Q: What does ωB97M-V//ωB97X-D3(BJ) give for the gas-phase dissociation CuCl(NMe3) → CuCl + NMe3 (remark: not checked against measurements)?
A: The bond dissociation energy at 0 K is 1.82 eV.

Q: What does B2GP-PLYP-D3(BJ)//ωB97X-D3(BJ) give for the gas-phase dissociation Zn(dmae) → Zn + dmae (dmae: 2-dimethylaminoethoxo) (remark: not checked against measurements)?
A: The bond dissociation energy at 0 K is 1.82 eV.